Calculations on rhombohedral Sr3Zn3Bi2AsH3 (R3, No. 146) with HSE06 yield a mean atomic volume of 21.4 Å³/atom.